DFT results

RPBE predicts that Ga diffusion in the Rh bulk (remark: the same calculation in r2SCAN missed its lab check) has an energy penalty for substitutional occupancy by Ga relative to its most stable state there of 0.00 eV and an E(Ga_Rh + V_Rh pair) − E(most stable Ga state there) of 1.60 eV.